DFT results

According to DFT (r2SCAN), ordered Mg0.75Zn0.25O (space group Cmmm) has an energy relative to the R-3m structure of -2.01 meV/atom.

According to MACE-MPA-0 (machine-learned potential), 4H-Ag (initial symmetry P63/mmc) has an energy relative to the R-3m structure of -0.31 meV/atom.